Simulation summary

Compound & Space group & System & Functional & Remark & Result \\
\hline
nitrogen vacancy near the Si$_2$N$_2$O/Si(001) interface & - & 4.3 Å into the amorphous Si2N2O from interface 1, total charge +2, reaction: H in the N vacancy → the vacancy + H on a nearby anion & DFT-r2SCAN & one path at one site in one model; only H's modes are counted; not checked against measurements & ΔZPE of the forward barrier for H -0.095 eV; ΔE$_{ZPE}$‡ (forward, D) -0.067 eV; change in reverse barrier height due to zero-point energy, H case -0.158 eV; zero-point contribution to the barrier of the back reaction with deuterium -0.112 eV; ZPE(final state) − ZPE(initial state), H isotope 0.063 eV; ΔZPE of reaction for D 0.045 eV \\
the reaction Ru(cymene)(tmm)* → Ru(tmm)* + cymene* on Ru(0001) & - & cymene: p-cymene, tmm: trimethylenemethane & harmonic transition-state theory on r²SCAN+rVV10//rev-vdW-DF2 & the same calculation in rev-vdW-DF2 missed its lab check on barriers; DFT didn't follow the whole path; the saddle is mainly another motion than the bond's breaking & log10(k$_f$/s⁻¹) at 200 °C 4.2; log10(k$_f$/s⁻¹) at 300 °C 5.7; log10(k$_f$/s⁻¹) at 400 °C 6.7; 300 °C reverse rate constant per site at unit coverages, log10(k/s⁻¹) -23.3; common logarithm of the reaction probability per molecule striking the surface from the gas at 300 °C 0.0 \\
added magnesium atom in amorphous SiO$_2$ of normal density made by bond switching & - & charge +2, mean over cells' lowest sites & DFT-r2SCAN & the glass is a bond-switching model & Q$_B$(Mg) 1.79 e; total magnetization 0 μB \\
InN & P6$_3$mc & Holt IDB on the (10$\bar{1}$0) plane, after sliding sideways from the ideal structure, repeated every 31 Å & TASK on r²SCAN geometries & not checked against measurements; a shift away from the gap comes only from the repetition & calculated BGN 0.597 eV; ΔE$_{VBM}$ (E$_{VBM}$ minus that of the perfect crystal) 0.900 eV; conduction-band-edge shift with respect to the defect-free crystal, ΔE$_{CBM}$ 0.303 eV \\
OH-terminated MgO(111) (initial bridging hydroxyl density 13.1 nm⁻²) with HF adsorbed at a coverage of 1.1 nm⁻² & - & 0.92 nm² cell & r²SCAN+rVV10 & a rebuilt layer, which a real surface needn't reach & average Bader charge, before surface modification, on surface Mg atoms that receive 1 added F 1.75 e; mean net atomic charge (Bader) after modification, surface Mg with 1 added F neighbours 1.75 e; starting mean length of the surviving Mg–O back bonds at surface Mg to which 1 added F will be bonded 2.068 Å; post-modification average Mg–O back-bond distance (unbroken bonds) at surface Mg sites with 1 added F 2.051 Å \\
0°-aligned MoS$_2$/MoS$_2$ bilayer with both layers on AbA sites & - & under a vertical pressure of 0.5 GPa, sites lettered from the bottom, anions in capitals & r²SCAN+rVV10 & not checked against measurements & ΔH relative to AbA BcB 84.37 meV per unit cell; vdW gap d$_{vdW}$ (atomic plane to atomic plane) 3.624 Å \\
amorphous In-Zn oxide (In:Zn = 1:5) & - & O atom (bonded to 4 Zn at 1.91 to 2.05 Å), defect-free, quenched sample 2 & r²SCAN with semicore states & such values missed their lab check; a learned potential made the glass; the sign means little, as η is near 1 & oxygen-17 quadrupolar coupling C_Q 2.01 MHz \\
amorphous In-Ga-O with In:Ga = 1:2 & - & Ga atom (bonded to 6 O at 1.87 to 2.13 Å), defect-free, quenched sample 2 & r²SCAN with semicore states & such values missed their lab check; a learned potential made the glass & ⁷¹Ga quadrupole coupling constant (C_Q) -26.2 MHz \\
gas-phase addition of SiH$_4$ to MoO$_2$F$_2$ to form MoH(O)(SiH$_3$O)F$_2$ & - & - & ωB97X-D3(BJ) & - & change in entropy from reactants to products at 298 K and 1 bar -124.0 J/(mol K); change in zero-point energy on reaction 9.0 kJ/mol \\
cubic In$_2$O$_3$ & - & gallium-oxygen pair (Ga$_{In}$–O$_{i}$), charge +2, on the In site with 6 O at 2.13 to 2.23 Å, atom: O with 2 O at 1.45 to 1.46 Å and 1 Ga at 1.94 Å, part of the defect & r²SCAN ΔSCF & such values missed their lab check & initial-state term of ΔE$_B$(O 1s) (defective minus perfect crystal) 6.09 eV \\
clean p(2×2)-reconstructed Si(100) surface with asymmetric dimers & - & reaction SiCl4 → SiCl3* + Cl*, 1.18 nm² cell & r²SCAN+rVV10 & not checked against measurements; the path was followed in a higher electronic state & final-state energy with products adsorbed, relative to reactants at infinite separation -2.43 eV \\
perovskite CaTiO3 with 3 Zr for Ti in 8 formula units & - & one quasi-random cell, stress-free, space group P1, pseudocubic axes a ≤ b ≤ c, single domain at 0 K and fixed strain & DFT (LDA) & the same calculation in r2SCAN+rVV10 missed its lab check; the cell is polar, so this may be a frozen ferroelectric's response; r2SCAN+rVV10 overestimates undoped CaTiO3's permittivity & average static dielectric constant 76.3; zero-frequency relative permittivity along a 88.5; static permittivity in the b direction 92.3; static permittivity ε$_c$ 48.2 \\
Rh & Fm$\bar{3}$m & vacancy-mediated migration of titanium, on Rh's site, paired with a vacancy of Rh & optB86b-vdW on r²SCAN geometries & the same calculation in r2SCAN missed its lab check on differences between solutes & Q with thermal equilibrium vacancies 3.91 eV; diffusion activation energy at constant vacancy concentration 1.86 eV \\
the aqueous reaction H2O + GeH(OH)2(GeH3) → H2 + Ge(OH)3(GeH3) & - & undissociated molecules at 1 mol/L in pure water, no explicit solvent & LC-ωPBE-D3(BJ)/SMD//B3LYP-D4 & checked against only a few measurements & ΔG of reaction (25 °C) -21.9 kJ/mol \\
amorphous Al$_2$O$_3$ with 7.2×10¹⁴ OH/cm² & - & reaction [CH3S]* + MoCl5 → Cl* + [CH3S]MoCl4 at a full inhibitor layer of methanethiol (bound by MeSH + OH* → CH3S* + H2O; 4.5 per nm²), less one molecule per cell,, 1.11 nm² cell, gas at 10 Pa & transition-state theory on optB88-vdW//r²SCAN+rVV10 & not checked against measurements; an unconfirmed saddle; one patch of a glass that a learned potential made; the slab has a lower form; with estimated vibrations & log10(net TOF / s⁻¹) at 250 °C, without competing reactions 4.1; log10(net TOF / s⁻¹) at 400 °C, without competing reactions 4.1; log10(net TOF / s⁻¹) at 550 °C, without competing reactions 4.0 \\
gas-phase ion-pair formation e⁻ + MoO2Cl2(NHMe2) → MoOCl2(NHMe2)⁺ + O⁻ + e⁻ & - & - & PBE0-D3(BJ)//ωB97X-D3(BJ) & not checked against measurements & E$_{th}$ (thermochemical, 0 K) 11.19 eV \\
β-Si$_3$N$_4$ & P6$_3$/m & germanium-phosphorus pair (Ge$_{Si}$–P$_{Si}$), charge +1, C1 symmetry & HSE06 at r²SCAN's lattice & - & mean separation of the defect's phosphorus atom from 4 neighbouring nitrogen atoms 1.655 Å \\
freestanding (010)-oriented ZrO$_2$ thin film 6 cation layers thick, cut from the ferroelectric orthorhombic Pca2_1 phase & - & polar axis c, with 1 HF taken up on each face per 27 Å² cell & r²SCAN+rVV10 & not checked against measurements; sensitive to the arrangement of H; the k-mesh can miss a band edge & IP (average of both sides) 8.16 eV; electron affinity averaged over both surfaces 3.75 eV; calculated electronic band gap (counting any surface states) 4.4 eV \\
α-cristobalite SiO$_2$(101) slab with single (Q3) silanols at a coverage of 4.9 nm⁻² & - & O atom (in H5HfO3Si; bonded to Si and Hf) of the adsorbed product of the step Hf-O-H* + SiH3(NiPr2) → Hf-O-SiH3* + HNiPr2 (earlier: HfCl4 binds at O-H and loses Cl as HCl, then H2O replaces the grafted group's Cl with OH, releasing HCl (three times)), coverage 0.61 per nm² & r²SCAN on r²SCAN+rVV10 geometries & the product may have lower forms & ground-state partial charge on O from Bader analysis -1.46 e; Bader charge of O with the core hole (hole charge included) -0.83 e; Bader electrons gained by the adsorbate upon core-hole creation (overestimates the charge transfer) 0.14 \\
lone Mo adatom on 3% biaxially compressed Ir(111) & - & - & r²SCAN+rVV10 & this method missed its lab check on metal adatoms & energy of adsorption from the free atom (negative for stable adsorption) -4.353 eV \\
AlN (wurtzite), Sc content 16.7% of all cation sites, adjacent basal planes filled in turn by Sc & - & stress-free, Al40Sc8N48 cell, lowest unconstrained path found for polarization reversal in 48 formula units & r²SCAN+rVV10 & not checked against measurements & switching barrier E$_b$ 78.5 meV per formula unit \\
the gas-phase oxidative addition Rh(CH2CHCH2)(CO)2 + CH3CH2I → Rh(CH2CHCH2)(C2H5)I(CO)2 & - & - & ωB97M-V//ωB97X-D3(BJ) & this method missed its lab check on activation energies; backside and radical paths weren't searched & enthalpy of the singlet transition state relative to the separated reactants at 298 K 145.1 kJ/mol \\
m-HfO$_2$ & - & molybdenum interstitial defect (Mo$_{i}$), net spin 0 μB at charge +6 and 1 μB at charge +5 & DFT-HSE06 & an unsure charge correction; such values missed their lab check & free-to-bound emission linewidth at 0 K (electron capture in charge state +6) 0.51 eV \\
the reaction CH3NC* → CH2NC* + H* on Ni-terminated δ-Ni2Si(100) (axes b < a < c) & - & - & r²SCAN+rVV10//rev-vdW-DF2 & not checked against measurements & ΔE$_{rxn}$ (species adsorbed separately) 0.59 eV \\
CHCHCC* dissociation to CCHCC* + H* on the CoAl(110) surface exposing both Al and Co & - & - & RPBE//rev-vdW-DF2 & not checked against measurements & ΔE$_{rxn}$ (species adsorbed separately) -0.07 eV \\
gas-phase reaction AuMe3(PMe3) + HF → AuMe2F(PMe3) + CH4 & - & - & PBE0-D3(BJ) & not checked against measurements & enthalpy of reaction at 298 K -60.2 kJ/mol; ΔS(298 K, 1 bar) for the reaction 1 J/(mol K) \\
an N dangling bond (backed by two Si) with added H near the interface of nitrided SiO2 on Si(110) & - & 0.2 Å into the Si from interface 2 & DFT-HSE06 & one site in one model; shallow levels aren't counted; a lower structure may be missing & stable charge state throughout the Si band gap 0.00 e \\
α-AlF3(01-12) at its sixfold site & - & ligand transfer F* + Al(CH3)3 → CH3* + AlF(CH3)2, which hands CH3 to a top Al atom (originally bonded to 6 F), 1.92 nm² cell & HSE06-D3(BJ)//r²SCAN+rVV10 & not checked against measurements & E$_{ads}$ before reaction (negative = bound) -1.82 eV; overall reaction energy, separated reactants to separated products -0.04 eV; energy of the adsorbed product state with respect to the separated reactants -1.95 eV; desorption energy of the product molecule 1.91 eV \\
gaseous SnMe3(GeH3) & - & name: (germyl)trimethyltin & binary-encounter-Bethe (BEB) theory on Hartree-Fock orbitals with an ωB97M-V threshold & not checked against measurements & maximum total electron-impact ionization cross section 17.6 Å²; electron energy at the ionization cross section maximum 64 eV \\
gaseous CH3C(CH2)NCH2 & - & 10 Pa in 100 Pa of N2 & unimolecular rate theory on r²SCAN-D4//PBE0-D3(BJ) & the same calculation in ωB97M-V missed its lab check on main-group rates; faster routes may be missing & upper bound on the total one-step unimolecular decomposition rate constant, as log10(k/s⁻¹), at 100 °C -25.1; upper bound on the total one-step unimolecular decomposition rate constant, as log10(k/s⁻¹), at 200 °C -15.7; upper bound on the total one-step unimolecular decomposition rate constant, as log10(k/s⁻¹), at 300 °C -9.6; upper bound on the total one-step unimolecular decomposition rate constant, as log10(k/s⁻¹), at 400 °C -5.3; temperature at which the upper bound on the total single-step unimolecular decomposition rate constant reaches 0.01 s⁻¹ 510 °C \\
wurtzite-structure AlN containing 8.33 at.% magnesium and 8.33 at.% titanium relative to total cations & - & stress-free, one quasi-random Al40Mg4Ti4N48 cell & DFT-HSE06 & - & stiffened longitudinal acoustic velocity along c 10.21 km s⁻¹ \\
non-crystalline Si$_4$O$_5$N$_2$ & - & one triplet O2 molecule, at one cell's bottleneck, in a ring of 6 Si, 3 N and 3 O atoms, centred 1.85 Å from the nearest atom of the undisturbed glass, closest contact O to O 2.47 Å & r²SCAN+rVV10 & a learned potential made the glass; the search can miss sites where the gas takes an electron or reacts & hop length 1.9 Å; maximum net displacement of a glass atom in the jump over the barrier 0.4 Å; migration energy E$_m$ for that individual jump from its shallower side, computed with coarser settings 0.03 eV; diffusion barrier of that individual hop from its more stable site, with coarser settings 0.43 eV \\